Calculations on InSbS$_{4}$ (P2/m) (temp. 300 K) with r2SCAN+rVV10 yield a lattice thermal conductivity of 7.9 W/m·K, a κ$_{L}$ (isotopically pure) of 7.9 W/m·K, a κ$_{L}$ at 100 nm grain size of 4.7 W/m·K, a lattice thermal diffusivity α$_{L}$ of 4.8 mm²/s, an isochoric heat capacity per unit volume of 1.64 MJ/(m³ K) and a heat-capacity-weighted anharmonic phonon linewidth as a percentage of frequency of 2.2.

With r²SCAN, we obtain for Co$_{2}$PtS$_{4}$ (Fd$\bar{3}$m) (temp. 300 K) (remark: metallic, and in good metals electrons carry most of the heat; the lattice part leaves out scattering by electrons, so may be too high) a lattice thermal conductivity of 13 W/m·K, a κ$_{L}$ (isotopically pure) of 13 W/m·K, a κ$_{L}$ at 100 nm grain size of 6.7 W/m·K, a lattice thermal diffusivity α$_{L}$ of 5.3 mm²/s, an isochoric heat capacity per unit volume of 2.36 MJ/(m³ K) and a heat-capacity-weighted anharmonic phonon linewidth as a percentage of frequency of 0.65.

Calculations on AlPSe$_{3}$S (P1) (temp. 600 K) with r2SCAN+rVV10 yield a lattice thermal conductivity of 2.1 W/m·K, a κ$_{L}$ (isotopically pure) of 2.2 W/m·K, a κ$_{L}$ at 100 nm grain size of 1.6 W/m·K, a lattice thermal diffusivity α$_{L}$ of 1.3 mm²/s, an isochoric heat capacity per unit volume of 1.60 MJ/(m³ K) and a heat-capacity-weighted anharmonic phonon linewidth as a percentage of frequency of 2.3.

With r²SCAN, we obtain for YVS3 (Pnma) (at 300 K) a lattice thermal conductivity of 2.9 W/m·K, a κ$_{L}$ (isotopically pure) of 2.9 W/m·K, a κ$_{L}$ at 100 nm grain size of 2.1 W/m·K, a lattice thermal diffusivity α$_{L}$ of 1.5 mm²/s, an isochoric heat capacity per unit volume of 1.95 MJ/(m³ K) and a heat-capacity-weighted anharmonic phonon linewidth as a percentage of frequency of 1.8.

Calculations on AgZnGaTe$_{3}$ (Cm) (temp. 300 K) with r2SCAN+rVV10 yield a lattice thermal conductivity κ$_{L}$ in the a direction of 2.6 W/m·K, a κ$_{L}$,b of 3.4 W/m·K and a κ$_{L}$,c of 2.5 W/m·K.

Calculations on Pr$_{2}$SnS$_{5}$ (Pbam) (temp. 600 K) with r²SCAN yield a lattice thermal conductivity κ$_{L}$ in the a direction of 0.74 W/m·K, a κ$_{L}$,b of 1.0 W/m·K and a κ$_{L}$,c of 1.5 W/m·K.

Calculations on half-Heusler CePtBi (temp. 600 K) with r2SCAN+rVV10 yield a lattice thermal conductivity of 1.4 W/m·K, a κ$_{L}$ (isotopically pure) of 1.4 W/m·K, a κ$_{L}$ at 100 nm grain size of 1.1 W/m·K, a lattice thermal diffusivity α$_{L}$ of 0.88 mm²/s, an isochoric heat capacity per unit volume of 1.55 MJ/(m³ K) and a heat-capacity-weighted anharmonic phonon linewidth as a percentage of frequency of 3.1.

Calculations on Ca3Bi2 (P-3m1) (at 600 K) with r2SCAN+rVV10 yield a lattice thermal conductivity κ$_{L}$ in the a direction of 0.93 W/m·K, a κ$_{L}$,b of 0.93 W/m·K and a κ$_{L}$,c of 1.1 W/m·K.

Calculations on CeS2 (Pnma) (at 600 K) with r²SCAN yield a lattice thermal conductivity of 1.4 W/m·K, a κ$_{L}$ (isotopically pure) of 1.4 W/m·K, a κ$_{L}$ at 100 nm grain size of 1.2 W/m·K, a lattice thermal diffusivity α$_{L}$ of 0.80 mm²/s, an isochoric heat capacity per unit volume of 1.80 MJ/(m³ K) and a heat-capacity-weighted anharmonic phonon linewidth as a percentage of frequency of 4.2.

Calculations on MnAl$_{2}$TeO$_{8}$ (Cmmm) (temp. 600 K) with r2SCAN+U yield a lattice thermal conductivity κ$_{L}$ in the a direction of 17 W/m·K, a κ$_{L}$,b of 9.9 W/m·K and a κ$_{L}$,c of 20 W/m·K.

Calculations on cadmium metagermanate perovskite (temp. 300 K) with r²SCAN yield a lattice thermal conductivity of 7.0 W/m·K, a κ$_{L}$ (isotopically pure) of 7.1 W/m·K, a κ$_{L}$ at 100 nm grain size of 4.6 W/m·K, a lattice thermal diffusivity α$_{L}$ of 2.2 mm²/s, an isochoric heat capacity per unit volume of 3.14 MJ/(m³ K) and a heat-capacity-weighted anharmonic phonon linewidth as a percentage of frequency of 2.6.

Calculations on stannite copper cadmium germanium sulfide (temp. 300 K) with r²SCAN yield a lattice thermal conductivity of 5.0 W/m·K, a κ$_{L}$ (isotopically pure) of 5.1 W/m·K, a κ$_{L}$ at 100 nm grain size of 2.4 W/m·K, a lattice thermal diffusivity α$_{L}$ of 2.6 mm²/s, an isochoric heat capacity per unit volume of 1.91 MJ/(m³ K) and a heat-capacity-weighted anharmonic phonon linewidth as a percentage of frequency of 2.5.